Calculated properties

Compound  Space group  Method  Result
K2NiRh3F12  R-3m  r2SCAN+U  abs(CQ) for Ni 2.75 MHz; highest ν_NQR(Ni) 1.37 MHz; electric field gradient (EFG) Vzz at rhodium nuclei 4.53 ×10²¹ V/m²; ηQ(Rh) 0.08
tetragonal Ca2MgNi4As3  P-4m2  r2SCAN meta-GGA  abs(CQ) for Mg 0.505 MHz; highest ν_NQR(Mg) 0.151 MHz
orthorhombic HfCuAu2  Pmmn  r2SCAN meta-GGA  abs(CQ) for Cu 7.61 MHz; highest ν_NQR(Cu) 4.24 MHz
Cr(BF4)Cl  C2/m  r2SCAN+U+rVV10  abs(CQ) for B 0.657 MHz; highest ν_NQR(B) 0.371 MHz; electric field gradient (EFG) Vzz at chlorine nuclei -9.31 ×10²¹ V/m²; ηQ(Cl) 0.26; abs(CQ) for Cl 18.4 MHz; highest ν_NQR(Cl) 9.29 MHz
rhombohedral Mg2Pt3Al2  R-3m  r2SCAN meta-GGA  abs(CQ) for Al 8.70 MHz; highest ν_NQR(Al) 2.61 MHz
InHfTe2  P-3m1  r2SCAN+rVV10  abs(CQ) for Hf 665 MHz; highest ν_NQR(Hf) 143 MHz; electric field gradient (EFG) Vzz at tellurium nuclei 7.92 ×10²¹ V/m²; ηQ(Te) 0.00
MgSc2Nb3N6  C2/m  r2SCAN meta-GGA  abs(CQ) for Sc 3.25 MHz; highest ν_NQR(Sc) 0.696 MHz
triclinic C18H11IN2O  P-1  r2SCAN+rVV10  abs(CQ) for I 1806 MHz; highest ν_NQR(I) 541 MHz
tetragonal TiNb2Zn  P4mm  r2SCAN meta-GGA  abs(CQ) for Zn 10.1 MHz; highest ν_NQR(Zn) 3.02 MHz
orthorhombic ordered Cs0.5Na0.5AgI2  I222  r2SCAN+rVV10  abs(CQ) for Na 0.567 MHz; highest ν_NQR(Na) 0.288 MHz; electric field gradient (EFG) Vzz at silver nuclei -15.3 ×10²¹ V/m²; ηQ(Ag) 0.07; electric field gradient (EFG) Vzz at iodine nuclei 32.3 ×10²¹ V/m²; ηQ(I) 0.19
hexagonal BaNi3Al2  P6/mmm  r2SCAN meta-GGA  abs(CQ) for Ni 5.18 MHz; highest ν_NQR(Ni) 2.67 MHz; electric field gradient (EFG) Vzz at aluminum nuclei -2.14 ×10²¹ V/m²; ηQ(Al) 0.00; abs(CQ) for Al 7.60 MHz; highest ν_NQR(Al) 2.28 MHz
monoclinic CsLa(NH2)4  Cc  r2SCAN meta-GGA  abs(CQ) for La 15.0 MHz; highest ν_NQR(La) 3.10 MHz